Task: estimate the PET-OMat-S (machine-learned potential) result for Cr2CN [#187] (+1.2% equibiaxial strain in (10-10)).
Answer: total energy per atom referenced to zero strain 5.890 meV per atom and mean in-plane stress σ∥ (positive = tensile) 9.301 GPa